DFT results

When interstitial O near the interface of SiO2 on the polar faces of 4H-SiC (model 3) (2.8 Å into the amorphous SiO2 from interface 1, the Si face, (0001), of 4H-SiC against SiO2, bonded to 2 Si at charge 0, bonded to 2 Si at charge -2, Fermi level at the VBM of 4H-SiC, against O2 molecules) is calculated with HISS (remark: one site in one model; the defect moves or rebonds away from this site; not checked against measurements), the formation energy (q = 0) is 1.65 eV.
When aqueous Si-Si bond cleavage of SiF2-Si by HF2⁻ plus NH4⁺, ten-atom silicon cage capped with H, edge site, as on the (100) face (cluster model) (associative mechanism, 3 additional explicit waters, preformed etchant complex at 1 mol/L) is calculated with PBE0-D3(BJ)/SMD//B3LYP-D4 (remark: this method missed its lab check), the Gibbs free energy of the reactant complex relative to the separated reactants at 25 °C is 31.4 kJ/mol, the free energy of the Si–F bond-forming transition state TS1 relative to the isolated reactants at 25 °C is 35.7 kJ/mol, the G_rel of the 1st intermediate (adduct, T = 25 °C, referenced to separated reactants) is 11.1 kJ/mol, the ΔG of the second intermediate vs. separated reactants (bond broken, new group bound to the center, 25 °C) is 45.3 kJ/mol, the Gibbs free energy of TS3 (Si–O bond formation with H transfer) relative to the separated reactants at 25 °C is 57.2 kJ/mol and the ΔG_PC relative to isolated reactants (T = 25 °C) is -92.7 kJ/mol.
When a Ga atom (bonded to 4 O; 2.53 Å from the defect) at an O vacancy with one H 4.4 Å away (charge -1; as H on metal; the missing O was bonded to 3 In; the metals nearest to the vacant site are In at 1.5 Å, In at 2.2 Å, Ga at 2.5 Å, In at 2.7 Å and In at 3.5 Å) in amorphous phase of In-Ga-Zn-O with 3:1:2 cation stoichiometry is calculated with LAK on r2SCAN geometries (remark: such values missed their lab check; a learned potential made the glass; it may ionize in a larger cell; metals trap two of the electrons, and in HSE06 such forms are almost never as stable as charge +1; includes a lasting rearrangement of the glass), the NQCC C_Q for Ga-71 is 28.2 MHz.
When solid MoSn(tBu)2(C5H5)(Me)(CO)3 (C2/c molecular crystal with 4 formula units in the primitive unit cell) is calculated with rev-vdW-DF2, the density is 1.704 g/cm^3 and the lattice repeat distance along the unique axis is 8.496 Å.